{"formula": "Mo(110)/m-HfO2(010)/Mo(110) MIM stack", "case": "added Al atom (bonded to 1 O at 1.93 Å and 8 Mo at 2.71 to 3.14 Å; in the electrode's outer plane) at Al on Mo's site (in the electrode's outer plane) in a stack", "xc": "r²SCAN ΔSCF", "remark": "atoms' shifts narrowly missed their lab check; one small model of the interface; the oxide's binding energies are probably too high", "core-level Al 2p binding energy (from the Fermi level, calibrated to one measured line) [eV]": 72.95}
{"formula": "W(110)/a-Al2O3/W(110) MIM structure with 6.2 added oxygen atoms per nm²", "case": "Al atom (bonded to 4 O at 1.83 to 1.92 Å and 1 W at 3.22 Å; 2.0 Å from the defect's centre; 2.8 Å into the amorphous Al2O3 from the electrode's outer plane) at an O vacancy (1.4 Å outside the electrode's outer plane) in a stack", "xc": "LAK ΔSCF on r²SCAN geometries", "remark": "atoms' shifts narrowly missed their lab check; one small model of the interface; the stack has a lower, rebuilt form; the oxide's binding energies are probably too high", "core-level Al 2p binding energy (from the Fermi level, calibrated to one measured line) [eV]": 74.54}
{"formula": "HfO2/SiO2 on strained Si0.75Ge0.25(001) with the in-plane lattice constant of Si", "case": "added Al atom (bonded to 1 O at 1.70 Å, 1 Si at 2.37 Å and 1 Ge at 2.39 Å; 0.7 Å into the Si0.75Ge0.25 from the Si0.75Ge0.25/SiO2 interface at the channel's upper face) at a Si dangling bond (backed by one Ge, one O and one Si) with Al in place of the Si (charge 0; 0.7 Å into the Si0.75Ge0.25 from the Si0.75Ge0.25/SiO2 interface at the channel's upper face) in a stack", "xc": "PBEsol ΔSCF on HSE06 geometries", "remark": "atoms' shifts narrowly missed their lab check; one small model of the interface; the alloy is an ordered stand-in", "core-level Al 2p binding energy (from the valence band maximum of Si0.75Ge0.25, calibrated to one measured line) [eV]": 73.85}